Calculated properties

chlorinated rutile TiO2(110), with 2.6 terminal Cl and 2.6 bridging Cl per nm², surface Ti atom (bonded to 5 O, and to F of the adsorbate; 2.4 Å below the adsorbate-free surface's top heavy atom) beside reacted F2 (split into 2 × F (on Ti)), θ = 0.87 nm⁻² by r2SCAN ΔSCF on r2SCAN+rVV10 geometries (remark: its lab check passed, but had no case like this; the substrate's Ti line converged slowly; other products may be lower; less sure for a transition metal in a compound) => ΔEB(Ti 2p3/2) relative to the substrate line -0.07 eV, initial-state Ti 2p3/2 chemical shift referenced to the substrate signal -0.38 eV, Ti 2p3/2 final-state shift vs. the substrate line 0.31 eV